{"formula": "ordered MgTe₀.₇₅S₀.₂₅", "sg": "P-43m, #215", "xc": "DFT (PBEsol)", "formation enthalpy [eV per atom]": -0.94}